r2SCAN run on Hf5NbRh4 (P4/mmm), (110)-oriented surface, d_slab = 9.3 Å finished: surface energy γ = 1.81 J m-2
PBEsol run on Ca6Zn5Sn (Immm), (001)-oriented surface, d_slab = 7.7 Å finished: surface energy γ = 0.77 J m-2
HSE06 run on MgAgP (F-43m), (110)-oriented surface, d_slab = 8.6 Å finished: surface energy γ = 0.70 J m-2
HSE06 run on CdHg2Zn2Te5 (R3m), (010) surface, 6.7 Å film finished: surface energy γ = 0.20 J m-2